r²SCAN ΔSCF on r²SCAN+rVV10 geometries predicts that a Hf atom (in C12H27HfO3; bonded to 3 O, and to 2 O of the surface) of the adsorbed product of the step O-H* + Hf(OtBu)4 → O-Hf(OtBu)3* + tBuOH on hydroxylated monoclinic HfO2(-111), with 2.3 terminal OH and 2.3 bridging OH per nm² (coverage 0.76 per nm²) (remark: not checked against measurements; the product may have lower forms; less sure for a transition metal in a compound) has a core-level Hf 4f7/2 binding-energy shift (relative to Hf bonded to 4 O in gaseous Hf(OtBu)4) of 0.29 eV, an initial-state part of the Hf 4f7/2 shift (relative to Hf bonded to 4 O in gaseous Hf(OtBu)4) of 1.32 eV and a final-state (screening) part of the Hf 4f7/2 shift (relative to Hf bonded to 4 O in gaseous Hf(OtBu)4) of -1.03 eV.